formula; symmetry; case; theory; remark; E_vac − EF [eV]
Fe2TlSe2; I4/mmm; (100) surface, 5.4 Å film; HSE06 hybrid DFT; doubtful; 3.85